First-principles data

dihafnium nitride (Hf$_{2}$N) (Pnnm, #58), neutral N vacancy, nitrogen-rich, 24 atoms/cell; DFT (PBEsol); defect formation energy 4.12 eV
TaPt2S2Se4 (Cm), neutral S vacancy (next to 2 Pt and 1 Ta), 27-atom cell, from the pure elements; PET-OMat-S (machine-learned potential) (remark: doubtful: it includes the strain energy of another functional's geometry); defect formation energy 1.65 eV
In$_{7}$PAsSb$_{5}$ (P1, #1), neutral In vacancy (site 2 of 7), 28-atom cell, μ$_{i}$ = μ$_{i}$(pure element); DFT-LDA (remark: doubtful: it includes the strain energy of another functional's geometry); defect formation energy 2.74 eV
Ca$_{2}$RhPd$_{3}$Ge$_{4}$ (P$\bar{4}$m2, #115), neutral Pd vacancy (4-fold site), 40-atom cell, μ$_{i}$ = μ$_{i}$(pure element); DFT (r2SCAN); defect formation energy 1.78 eV
Cu$_{2}$Zn$_{3}$ (Fdd2, #43), neutral Zn vacancy (site 1 of 2), zinc-rich, 30 atoms/cell; DFT (r2SCAN) (remark: doubtful); defect formation energy 0.63 eV
TiNb$_{2}$Sb (P4$_{2}$/mmc, #131), neutral Ti-on-Nb antisite defect, 32-atom cell, μ$_{i}$ = μ$_{i}$(pure element); DFT (r2SCAN); defect formation energy -0.13 eV
MgCd$_{2}$Te$_{3}$ (Cm, #8), neutral Cd vacancy (site 1 of 4), 36-atom cell, μ$_{i}$ = μ$_{i}$(pure element); PET-OMat-S (machine-learned potential); defect formation energy 2.22 eV
Ti$_{3}$NbAl$_{2}$C$_{2}$ (P3m1, #156), neutral Ti vacancy (site 2 of 3), 32-atom cell, μ$_{i}$ = μ$_{i}$(pure element); PET-OMat-S (machine-learned potential); defect formation energy 5.10 eV
Ir3PtNi4Si8 (Pm), neutral Ni vacancy (site 2 of 4), 32-atom cell, from the pure elements; DFT (PBEsol); defect formation energy 2.48 eV
HgZn7S8 (Cm), neutral S vacancy (site 3 of 8), 32-atom cell, from the pure elements; DFT-LDA (remark: doubtful: it includes the strain energy of another functional's geometry); defect formation energy 4.42 eV
LaPdZnGe$_{2}$ (I$\bar{4}$m2, #119), neutral Zn-on-Pd antisite defect, 25-atom cell, μ$_{i}$ = μ$_{i}$(pure element); MACE-MPA-0 (machine-learned potential); defect formation energy 1.07 eV
Ge$_{8}$SSe$_{2}$Te$_{5}$ (P1, #1), neutral Se vacancy (site 2 of 2), 48-atom cell, μ$_{i}$ = μ$_{i}$(pure element); PET-MAD-S 1.6 (machine-learned potential); defect formation energy 2.35 eV
tetragonal bismuth oxybromide (P4/nmm, #129), neutral Bi vacancy, 24-atom cell, μ$_{i}$ = μ$_{i}$(pure element); r2SCAN-L (remark: doubtful: it includes the strain energy of another functional's geometry); defect formation energy 6.64 eV
Ti$_{2}$NbIn (P4/mmm, #123), neutral In-on-Nb antisite defect, 32-atom cell, μ$_{i}$ = μ$_{i}$(pure element); r2SCAN+D3(BJ)-ATM+SOC; defect formation energy -0.31 eV
CrZr2TaC4 (Cmmm), neutral C vacancy (next to 1 Cr, 1 Ta and 4 Zr), 32-atom cell, from the pure elements; r2SCAN+rVV10 (remark: doubtful: it includes the strain energy of another functional's geometry); defect formation energy 1.01 eV
TiP2S6 (R3), neutral Li interstitial, 36-atom cell, from the pure elements; r2SCAN+D3(BJ); defect formation energy -2.35 eV
HgZn5Se6 (R3), neutral Zn interstitial, 24-atom cell, from the pure elements; PET-OMat-S (machine-learned potential); defect formation energy 1.80 eV
La6AsP2Se3 (C2/m), neutral He interstitial, 36-atom cell, from the pure elements; BEEF-vdW (remark: doubtful: it includes the strain energy of another functional's geometry); defect formation energy 1.32 eV
NaTaOCl$_{4}$, neutral Ta vacancy in a sheet, 28-atom cell, μ$_{i}$ = μ$_{i}$(pure element); PET-OMat-S+D3(BJ) (machine-learned potential); defect formation energy 11.31 eV
La$_{8}$Ru$_{3}$Pt$_{2}$ (P$\bar{1}$, #2), neutral Pt-on-La antisite defect (next to 2 Pt and 2 Ru), 26-atom cell, μ$_{i}$ = μ$_{i}$(pure element); DFT (PBEsol); defect formation energy 0.57 eV
LaSc$_{2}$O$_{4}$ (Fd$\bar{3}$m, #227), neutral Sc vacancy, 56-atom cell, μ$_{i}$ = μ$_{i}$(pure element); hybrid DFT (HSE06) (remark: doubtful: it includes the strain energy of another functional's geometry); defect formation energy -0.47 eV
TiPt$_{3}$Te$_{8}$ (P$\bar{3}$m1, #164), neutral Ti-on-Pt antisite defect (site 1 of 2), 36-atom cell, μ$_{i}$ = μ$_{i}$(pure element); HSE06+D3(BJ) (remark: doubtful: it includes the strain energy of another functional's geometry); defect formation energy -0.24 eV
HgZnS2 (Pm), neutral S vacancy (site 6 of 6), 24-atom cell, from the pure elements; DFT (PBEsol); defect formation energy 1.92 eV
ZrPd2Si2 (I4/mmm), neutral Zr vacancy, 25-atom cell, from the pure elements; hybrid DFT (HSE06) (remark: doubtful: it includes the strain energy of another functional's geometry); defect formation energy 4.01 eV